First-principles data

amorphous InGaZnO4 of low density (4.75 g/cm³), O atom (bonded to 2 Ga and 1 Zn; 3.38 Å from the defect) at an O vacancy (charge 0; the missing O was bonded to 3 In; nearest metals In at 1.8 Å, In at 1.9 Å, In at 2.3 Å, Ga at 3.2 Å and Zn at 3.6 Å) by HSE06 on r2SCAN geometries (remark: such values missed their lab check; a learned potential made the glass) => quadrupole coupling C_Q of ¹⁷O 5.85 MHz